First-principles data

Pd2Ge (space group P31m) was studied in OFR2, where its density of states within about 0.4 eV of the Fermi level equals 0.239 states/eV per atom.
Within HISS, a neutral Mg vacancy defect (8-fold site) in Sr2Mg6Zn3 (space group P31m, no. 157) (33 atoms per supercell) is found to have a density of states within about 0.4 eV of the Fermi level of 0.511 states/eV per atom.
Mn substituting for Ni in TaNbNi (space group Fmmm, no. 69) (substitution level 1/12) was studied in r2SCAN, where its density of states within about 0.4 eV of the Fermi level equals 0.926 states/eV per atom.
P substituting for Te (site 1 of 2) in Y8SbTe4Se3 (space group R-3m, no. 166) (substitution level 1/8) was studied in HSE06, where its density of states within about 0.4 eV of the Fermi level equals 0.361 states/eV per atom.
Pt substituting for Fe in Fe2Al3Si (space group Fd-3m, no. 227) (substitution level 1/8) was studied in r2SCAN (remark: doubtful: the cells may be in different spin or electronic states, so their differences needn't come from the stated change), where its density of states within about 0.4 eV of the Fermi level equals 0.453 states/eV per atom and its net spin moment of the cell equals 3.709 μB.
Within PBEsol, Pd4Ag5 (space group I4/mmm, no. 139) (remark: doubtful: the average over energy may be far from the value at the Fermi level itself, and can even change the other way) is found to have a density of states within about 0.4 eV of the Fermi level of 0.591 states/eV per atom.
Within optPBE-vdW, CaPt5Sb (space group P-1, no. 2) is found to have a density of states within about 0.4 eV of the Fermi level of 0.629 states/eV per atom.
Within HSE03, Hf9InGa26 (space group I-4m2, no. 119) is found to have a density of states within about 0.4 eV of the Fermi level of 0.232 states/eV per atom.
LaAg3Zn2 (space group P6/mmm, no. 191) was studied in HISS, where its density of states within about 0.4 eV of the Fermi level equals 0.458 states/eV per atom.
O substituting for N (site 5 of 6) in HfNb3Mo2N6 (space group P3m1, no. 156) (dopant: O, 16.7%) was studied in PBEsol+U, where its density of states within about 0.4 eV of the Fermi level equals 0.432 states/eV per atom.
Within v2-sregTM, Ta substituting for Mo (next to 6 S) in Mo3ReS6Se2 (space group Imm2, no. 44) (substitution level 1/6) is found to have a density of states within about 0.4 eV of the Fermi level of 0.161 states/eV per atom.
Zn substituting for Mg in MgNbGa2 (space group P4/mmm) (1 in 8) was studied in HSE06, where its density of states within about 0.4 eV of the Fermi level equals 0.382 states/eV per atom.